Calculated properties

RbTlO₂ (I-42d) by HSE06 → computed band gap 1.69 eV
Cu2MnS2 (C2) by r2SCAN → computed band gap 1.10 eV
Ge₄Mo₃N₉ (P-6m2) by r2SCAN → computed band gap 0.00 eV
NaLiZn₃Ge₃P₄S₄ (P-4) by HSE06 → computed band gap 2.41 eV